First-principles data

When Ga2Ti7O6 in C2/m, no. 12 is calculated with LDA (remark: doubtful: it includes the strain energy of another functional's geometry), the E_f is -2.60 eV atom⁻¹.
When ordered Mo0.25W0.75Te2 in P-1, no. 2 is calculated with HSE12s (remark: doubtful: it includes the strain energy of another functional's geometry), the relative energy vs. Pm ordering is 0.326 meV/atom.
We ran r²SCAN on a sheet of GeSSe (remark: doubtful) and found that its E_vac − E_VBM is 6.33 eV.
When HgAg2GeSe2Te2 in P1, no. 1 (P1 ordered phase, 50% dissimilar pairs) is calculated with vdW-DF-cx (remark: doubtful: it includes the strain energy of another functional's geometry), the relative energy vs. C2 ordering is 62.14 meV/atom.
When Cs2LiBiCl6 in Fm-3m is calculated with MS1, the volume per atom is 30.7 Å³ per atom.
When elemental fluorine (F) in Pbca, no. 61 is calculated with LDA (remark: doubtful), the harmonic average of the effective mass of holes over crystal directions is 5.240 m0.
When IrNiAg3Pt2 in Cm (on the lattice of IrNiCu2Ag3) is calculated with HSE06 (remark: doubtful: the cell isn't fully relaxed), the magnetic moment per atom is 0.28 μB per atom.
We ran r²SCAN on TlRhFeHf in F-43m, no. 216 and found that its E_f is -0.10 eV atom⁻¹.
When CrLiKO4 in I-4, no. 82 ((001) biaxial strain, ε = +1%) is calculated with PBEsol, the calculated band gap is 3.02 eV.
When Ag3W5 in Cmm2, no. 35 is calculated with r²SCAN, the calculated band gap is 0.00 eV.
When Pt4Ni2Pd3 in Immm is calculated with r²SCAN, the density of states N(E) averaged over approximately EF ± 0.2 eV is 1.059 states/eV per atom, the near-EF spin polarization is -40.20 % and the maximum local spin moment is 1.121 μ_B.
When Ag2Ti3 in I4/mmm, no. 139 is calculated with PBEsol (remark: without LO-TO splitting), the highest optical phonon frequency at Γ is 287 cm⁻¹.